According to r²SCAN+rVV10, the band of the Si-O stretch of OH bonded to Hf and Si (one mode per cell) at the reacting site before the step O-HfBr3* + H2S → O-HfBr2(SH)* + HBr (earlier: HfBr4 binds at O-H and loses Br as HBr) on α-cristobalite SiO2(101) with a single-silanol density of 4.9 nm⁻² (in-plane cell area of 1.6 nm²) (remark: such values missed their lab check in r2SCAN+rVV10; less sure, as it couples to atoms that were held) has a harmonic frequency of 826 cm-1 and a harmonic wavenumber after deuteration (H → D) of 808 cm-1.